| Crystal | System | Theory | Remark | Result |
|---|---|---|---|---|
| low-density non-crystalline InGaZnO₄ (mass density 5.24 g/cm³) | O atom (bonded to 1 In and 2 Ga; 2.79 Å from the defect) at an O vacancy holding two H (charge +2; as one H on metal and a hydroxyl; the missing O was bonded to 2 In and 1 Ga; nearest metals Ga at 1.8 Å, In at 2.3 Å, In at 2.4 Å, Ga at 3.2 Å and In at 3.4 Å) | LAK on r2SCAN geometries | such values missed their lab check; a learned potential made the glass | ¹⁷O C_Q 4.70 MHz |
| amorphous In-Ga-Zn-O (In:Ga:Zn = 2:2:1) | O atom (bonded to 1 In and 2 Ga at 1.83 to 2.29 Å), defect-free, melt-quenched sample 8 | HSE06 on r2SCAN geometries | such values missed their lab check; a learned potential made the glass | ¹⁷O C_Q 5.50 MHz |
| amorphous In-Ga-Zn oxide (In:Ga:Zn = 10:1:1) | O atom (bonded to 2 In and 1 Zn; 2.84 Å from the defect) at interstitial H (charge -1; as H on metal; nearest metals In at 1.8 Å, In at 1.9 Å, Ga at 3.1 Å, Ga at 3.3 Å and In at 3.3 Å) | LAK on r2SCAN geometries | such values missed their lab check; a learned potential made the glass; usually not the lowest form at this charge; includes a lasting rearrangement of the glass | ¹⁷O C_Q 4.90 MHz |
| amorphous ternary oxide containing indium and gallium in a mole ratio of 1 to 2 | O atom (bonded to 1 In and 2 Ga at 1.83 to 2.14 Å), defect-free, melt-quenched sample 2 | HSE06 on r2SCAN geometries | such values missed their lab check; a learned potential made the glass | ¹⁷O C_Q 5.55 MHz |
| amorphous In-Ga-Zn-O (In:Ga:Zn = 1:1:2) | O atom (bonded to 1 In and 3 Zn; 3.54 Å from the defect) at an O vacancy (charge +2; the missing O was bonded to 1 In, 1 Ga and 2 Zn; nearest metals Zn at 2.4 Å, In at 2.4 Å, Zn at 2.6 Å, Ga at 2.8 Å and Ga at 3.6 Å) | r²SCAN | such values missed their lab check; a learned potential made the glass; includes a lasting rearrangement of the glass | ¹⁷O C_Q 3.34 MHz; η (EFG) 0.74 |
| amorphous ternary oxide containing indium and gallium in a mole ratio of 2 to 1 | O atom (bonded to 4 In; 3.03 Å from the defect) at an O vacancy (charge 0; the missing O was bonded to 3 In and 1 Ga; nearest metals In at 1.7 Å, In at 2.0 Å, Ga at 2.2 Å, In at 2.7 Å and Ga at 3.3 Å) | LAK on r2SCAN geometries | such values missed their lab check; a learned potential made the glass; includes a lasting rearrangement of the glass | ¹⁷O C_Q 1.01 MHz |
| amorphous ternary oxide containing indium and zinc in a mole ratio of 1 to 3 | O atom (bonded to 3 In and 1 Zn; 3.77 Å from the defect) at an O vacancy holding one H (charge -1; as H on metal; the missing O was bonded to 3 In and 1 Zn; nearest metals In at 1.7 Å, Zn at 2.0 Å, Zn at 2.2 Å, Zn at 2.7 Å and Zn at 3.0 Å) | LAK on r2SCAN geometries | such values missed their lab check; a learned potential made the glass; it may ionize in a larger cell; metals trap two of the electrons, and in HSE06 such forms are almost never as stable as charge +1; the sign means little, as η is near 1 | ¹⁷O C_Q -3.68 MHz |
| amorphous In-Ga-Zn-O (In:Ga:Zn = 5:1:6) | O atom (bonded to 4 In at 2.13 to 2.23 Å), defect-free, melt-quenched sample 1 | HSE06 on r2SCAN geometries | such values missed their lab check; a learned potential made the glass | ¹⁷O C_Q 2.22 MHz |